Computed values

Formula & System & Method & Remark & Hf 4f XPS binding energy difference (solid vs. Fermi level minus gas-phase HfF4 vs. vacuum level) [eV] \\
\hline
TiN(001)/amorphous HfO2/TiN(001) with an excess of 5.2 O atoms nm⁻² & Hf atom (bonded to 6 O at 1.96 to 2.20 Å and 1 N at 2.57 Å; 2.1 Å from the defect's centre; 2.5 Å into the amorphous HfO2 from the electrode's outer plane) at an O vacancy (2.1 Å into the amorphous HfO2 from the electrode's outer plane) in a stack & PBEsol ΔSCF on r²SCAN geometries & atoms' shifts narrowly missed their lab check; one small model of the interface; the stack has a lower, rebuilt form; includes a wider rearrangement of the stack; atoms move off their sites; the oxide's binding energies are probably too high & -8.93 \\